Computed values

| Formula | System | Theory | Remark | Result |
|---|---|---|---|---|
| aqueous cleavage of the Si-Si bond of SiH(OH)-SiH2 in the ring SiH(OH)(SiH2)3 (a cluster model of amorphous silicon) by HF2⁻ | extra explicit waters: 3, etchant: 1 M, mechanism: associative | PBE0-D3(BJ)/SMD//B3LYP-D4 | this method missed its lab check | Gibbs free energy of the reactant complex relative to the separated reactants at 25 °C 20.9 kJ mol⁻¹; Gibbs free energy of the first transition state (Si-F bond formation) relative to the separated reactants at 25 °C 50.3 kJ mol⁻¹; free energy of intermediate 1 (adduct) at 25 °C with respect to the separated reactants 26.1 kJ mol⁻¹; Gibbs free energy of TS2 (Si–Si bond cleavage) relative to the separated reactants at 25 °C 30.8 kJ mol⁻¹; G_rel of intermediate 2 after bond scission and attachment of a new group to the center (25 °C, reference: separated reactants) 0.4 kJ mol⁻¹; ΔG(TS3, 2 H transfers) vs. separated reactants at 25 °C 6.9 kJ mol⁻¹ |
| H2O2-induced oxidation in water of the Ge–Si linkage in a Ge(SiH3)(OH)2–SiH3 cluster representing SiGe | with 3 extra water molecules treated explicitly, 1 mol L⁻¹ etchant, oxidation via a multistep mechanism | LC-ωPBE-D3(BJ)/SMD//B3LYP-D4 | this method missed its lab check | Gibbs free energy of the reactant complex relative to the separated reactants at 25 °C 20.2 kJ mol⁻¹; free energy of TS1 with respect to the isolated reactants at 25 °C (Si–O formation with 2 H transfers) 89.4 kJ mol⁻¹; Gibbs energy at 25 °C of intermediate 1 (bond not yet cleaved) with respect to the infinitely separated reactants 104.2 kJ mol⁻¹; Gibbs free energy change ΔG on going from the separated reactants to the second TS (Ge–Si scission) at 25 °C 97.4 kJ mol⁻¹; free energy of INT2 (bond broken, no replacement group bound) with respect to the isolated reactants at 25 °C 61.3 kJ mol⁻¹; Gibbs energy of the third transition state relative to the separated reactants (Ge-O forms, O-O breaks and 2 H transfers, 25 °C) 110.6 kJ/mol |
| HF attack on Ga(OH)2(H2O)–OIn(OH)2(H2O) with rupture of the Ga–O bond in aqueous solution (molecular model of indium, gallium, zinc or tin oxides such as IGZO or ITO) | 3 extra explicit H2O, [etchant] = 1 M, incoming ligand coordinates to the metal first | ωB97M-V/SMD//B3LYP-D4 | this method missed its lab check; includes the metal's uptake of water; the metal may hold too few waters; forms with a further bridge, which can be much lower, were left out | Gibbs free energy of the reactant complex relative to the separated reactants at 25 °C -69.3 kJ mol⁻¹; Gibbs free energy of the first transition state (Ga-F bond formation) relative to the separated reactants at 25 °C -42.7 kJ mol⁻¹; ΔG(separated reactants → intermediate) at 25 °C, with the bond still intact and a new ligand other than water on the metal -68.8 kJ mol⁻¹; Gibbs free energy change ΔG on going from the separated reactants to the second TS (Ga–O scission) at 25 °C -42.2 kJ mol⁻¹; ΔG(separated reactants → product complex) at 25 °C -50.6 kJ mol⁻¹ |
| the aqueous oxidation of the Si-H bond of Si(OH)-H on an edge of a ten-atom cage cut from silicon and capped with H, as on a (100) face (a cluster model of silicon) by peracetic acid | 3 further explicit waters, etchant at 1 mol/L, multistep oxidation | r2SCAN-D4/SMD//B3LYP-D4 | this method missed its lab check | Gibbs free energy of the reactant complex relative to the separated reactants at 25 °C 15.0 kJ mol⁻¹; free energy of TS1 with respect to the isolated reactants at 25 °C (Si–O formation with 3 H transfers) 56.1 kJ mol⁻¹; Gibbs free energy change for forming the intermediate adduct from the separated reactants at 25 °C 40.6 kJ mol⁻¹; Gibbs energy of the second transition state relative to the separated reactants (H-O forms, Si-H breaks, O-O breaks and 3 H transfers, 25 °C) 55.1 kJ/mol; ΔG(separated reactants → product complex) at 25 °C -418.9 kJ mol⁻¹ |
| the aqueous cleavage of the Si-Si bond of Si(OH)2F-SiH3 (a cluster model of silicon) by F⁻ | 3 further explicit waters, etchant at 1 mol/L, associative path | DLPNO-CCSD(T)/CBS//B3LYP-D4 plus ωB97M-V/SMD solvation | this method missed its lab check | Gibbs free energy of the reactant complex relative to the separated reactants at 25 °C 18.4 kJ mol⁻¹; Gibbs free energy of the first transition state (Si-F bond formation) relative to the separated reactants at 25 °C 26.6 kJ mol⁻¹; free energy of intermediate 1 (adduct) at 25 °C with respect to the separated reactants 1.5 kJ mol⁻¹; Gibbs free energy of TS2 (Si–Si bond cleavage) relative to the separated reactants at 25 °C 55.1 kJ mol⁻¹; G_rel of intermediate 2 after bond scission and attachment of a new group to the center (25 °C, reference: separated reactants) 31.3 kJ mol⁻¹; ΔG(separated reactants → product complex) at 25 °C -111.4 kJ mol⁻¹ |
| reaction of the OH⁻ anion with Ge(OH)3–SiH3 (model compound for SiGe) that cleaves the Ge–Si linkage in water | extra explicit waters: 3, etchant: 1 M, mechanism: associative | ωB97M-V/C-PCM//B3LYP-D4 | this method missed its lab check | Gibbs free energy of the reactant complex relative to the separated reactants at 25 °C 0.0 kJ mol⁻¹; Gibbs free energy of the first transition state (Ge-O bond formation) relative to the separated reactants at 25 °C 17.8 kJ mol⁻¹; free energy of intermediate 1 (adduct) at 25 °C with respect to the separated reactants 1.7 kJ mol⁻¹; Gibbs free energy change ΔG on going from the separated reactants to the second TS (Ge–Si scission) at 25 °C 60.2 kJ mol⁻¹; G_rel of intermediate 2 after bond scission and attachment of a new group to the center (25 °C, reference: separated reactants) 62.6 kJ mol⁻¹; ΔG(separated reactants → H-transfer TS3) at 25 °C 70.6 kJ mol⁻¹ |
| breaking of the Si-O bond in a cluster model of SiO2, Si(OH)F2-OSiH3, on reaction with F⁻ in the aqueous phase | extra explicit waters: 2, etchant: 1 M, mechanism: associative | ωB97M-V/SMD//B3LYP-D4 | this method missed its lab check | Gibbs free energy of the reactant complex relative to the separated reactants at 25 °C -7.1 kJ mol⁻¹; Gibbs free energy of the first transition state (Si-F bond formation) relative to the separated reactants at 25 °C 1.3 kJ mol⁻¹; free energy of intermediate 1 (adduct) at 25 °C with respect to the separated reactants -30.4 kJ mol⁻¹; ΔG(IM2) relative to isolated reactants (adduct, T = 25 °C) -0.3 kJ mol⁻¹; Gibbs free energy of the third transition state (Si–O cleavage with 2 H transfers) relative to the separated reactants at 25 °C 43.7 kJ mol⁻¹; ΔG(separated reactants → product complex) at 25 °C -26.6 kJ mol⁻¹ |
| Si-N bond breaking in silicon nitride (modeled by the cluster Si(NH2)2F-NHSiH3) by H2O with assistance from 1,2-ethanediamine in aqueous solution | extra explicit waters: 3, etchant: 1 M, mechanism: associative | ωB97M-V/C-PCM//B3LYP-D4 | this method missed its lab check | Gibbs free energy of the reactant complex relative to the separated reactants at 25 °C 26.7 kJ mol⁻¹; Gibbs free energy of the first transition state (Si-O bond formation) relative to the separated reactants at 25 °C 43.6 kJ mol⁻¹; free energy of intermediate 1 (adduct) at 25 °C with respect to the separated reactants 31.7 kJ mol⁻¹; ΔG(separated reactants → TS2) at 25 °C (H transfer) 38.0 kJ mol⁻¹; ΔG(IM2) relative to isolated reactants (adduct, T = 25 °C) 22.2 kJ mol⁻¹; ΔG(separated reactants → H-transfer TS3) at 25 °C 43.6 kJ mol⁻¹ |
| scission of the Si-N bond of Si(NH2)2(OH)-N(SiH3)2 (a Si3N4 model cluster) by HF2⁻ in aqueous solution | extra explicit waters: 3, etchant: 1 M, mechanism: associative | ωB97M-V/C-PCM//B3LYP-D4 | this method missed its lab check | Gibbs free energy of the reactant complex relative to the separated reactants at 25 °C 27.3 kJ mol⁻¹; Gibbs free energy of the first transition state (Si-F bond formation) relative to the separated reactants at 25 °C 54.3 kJ mol⁻¹; free energy of intermediate 1 (adduct) at 25 °C with respect to the separated reactants -5.4 kJ mol⁻¹; ΔG(IM2) relative to isolated reactants (adduct, T = 25 °C) 35.8 kJ mol⁻¹; ΔG(separated reactants → H-transfer TS3) at 25 °C 58.8 kJ mol⁻¹; Gibbs free energy change for forming the third intermediate (adduct) from the isolated reactants at 25 °C 52.0 kJ mol⁻¹ |
| breaking of the Ge-Si bond in a cluster model of SiGe, Ge(SiH3)2F-SiH3, on reaction with F⁻ in the aqueous phase | adduct-free direct pathway, 1 M etchant, 3 added explicit waters | ωB97M-V/C-PCM//B3LYP-D4 | this method missed its lab check | Gibbs free energy of the reactant complex relative to the separated reactants at 25 °C 22.8 kJ mol⁻¹; Gibbs energy of the transition state relative to the separated reactants (Ge-F forms, Ge-O forms, Ge-Si breaks and H transfer, 25 °C) 138.6 kJ/mol; ΔG(separated reactants → product complex) at 25 °C -1.5 kJ mol⁻¹ |
| the aqueous cleavage of the Si-C bond of Si(CH2SiH3)2(OH)-CH2SiH3 (a cluster model of SiC or SiCO) by HF | 3 further explicit waters, etchant at 1 mol/L, dissociative path | PBE0-D3(BJ)/SMD//B3LYP-D4 | this method missed its lab check | Gibbs free energy of the reactant complex relative to the separated reactants at 25 °C 14.5 kJ mol⁻¹; Gibbs free energy change from the isolated reactants to the first transition state, which involves hydrogen transfer, at 25 °C 145.8 kJ mol⁻¹; Gibbs energy at 25 °C of intermediate 1 (bond not yet cleaved) with respect to the infinitely separated reactants 141.2 kJ mol⁻¹; free energy of INT2 (bond broken, no replacement group bound) with respect to the isolated reactants at 25 °C 114.4 kJ mol⁻¹; ΔG(separated reactants → product complex) at 25 °C -79.4 kJ mol⁻¹ |
| the aqueous cleavage of the Zr-O bond of ZrF3-OZr(OH)3 (a cluster model of ZrO2) by H3PO4 | 3 further explicit waters, etchant at 1 mol/L, a path on which the metal first binds the new group | r2SCAN-D4/SMD//B3LYP-D4 | this method missed its lab check; includes the metal's uptake of water; the metal may hold too few waters; forms with a further bridge, which can be much lower, were left out | Gibbs free energy of the reactant complex relative to the separated reactants at 25 °C -94.1 kJ mol⁻¹; Gibbs free energy of the first transition state (Zr-O bond formation) relative to the separated reactants at 25 °C -76.1 kJ mol⁻¹; Gibbs free energy at 25 °C of intermediate Int1 (after the metal binds a new ligand other than water, before bond cleavage) referenced to the infinitely separated reactants -130.4 kJ mol⁻¹; free energy of the second transition state (2 hydrogen transfers) with respect to the isolated reactants at 25 °C -97.8 kJ mol⁻¹; Gibbs energy of the 2nd intermediate with respect to the infinitely separated reactants at 25 °C (bond retained, new group other than water coordinated to the metal) -128.9 kJ mol⁻¹; G(TS3, Zr-O forming) − G(separated reactants) at 25 °C -97.9 kJ mol⁻¹ |